Computed values

We ran rev-vdW-DF2//r²SCAN+rVV10 on a neutral S atom on Si's site in clean Si(001)-2×1, with its top two layers of Ge (2.36 nm² cell) (remark: r2SCAN+rVV10 missed its lab check; may include the trapping of the dopant's carrier) and found that its E_seg(9→3), inter-row site, negative = favourable is -0.54 eV, its third-layer segregation energy under a dimer row, referenced to the ninth layer, negative if favourable is -1.36 eV and its energy change on moving the atom from the ninth to the fourth layer, between dimer rows is -0.21 eV.